DFT results

| crystal | case | method | remark | result |
|---|---|---|---|---|
| regular network O atom close to the interface of amorphous SiO2 on amorphous InGaZnO4 | 2.2 Å into the amorphous InGaZnO4 from interface 1, total charge +1, reaction: O-H → H on another O, sought towards the channel's middle | r2SCAN | one path at one site in one model; not checked against measurements | forward barrier 0.41 eV |
| gas-phase dissociation AlH2Ph → AlHPh + H | - | ωB97M-V//ωB97X-D3(BJ) | not checked against measurements | bond dissociation energy at 0 K 3.71 eV |
| alpha-quartz SiO2 | P-for-Si substitution neighboring an As-for-Si substitution, charge -1, spin 1/2, about C1 symmetry, nucleus: O with 1 Si at 1.58 Å and 1 As at 2.07 Å, 2.07 Å from the atom with the most spin | PBEsol on HSE06 geometries | this charge is never the stable one; the sign means little, as η is near 1 | quadrupole coupling eQVzz/h of ¹⁷O 2.45 MHz |
| reaction Co(tmeda)Cl2* + SiI3* → Co(tmeda)Cl* + SiClI3* on Si-terminated CoSi2(111) | tmeda: tetramethylethylenediamine | harmonic transition-state theory on r2SCAN+rVV10//rev-vdW-DF2 | the same calculation in rev-vdW-DF2 missed its lab check on barriers; close to its periodic image, so may depend on the cell's size; the path may rise further; the barrier may be far too high, as the path may not begin at the reactant's lowest pose; only an estimate, as no saddle converged | log10 of the forward rate constant in s⁻¹ (200 °C, per site at unit coverages) -5.9; log10 of the forward rate constant in s⁻¹ (300 °C, per site at unit coverages) -2.9; log10 of the forward rate constant in s⁻¹ (400 °C, per site at unit coverages) -0.8; log10 of the backward rate constant in s⁻¹ (300 °C, per site at unit coverages) 5.8 |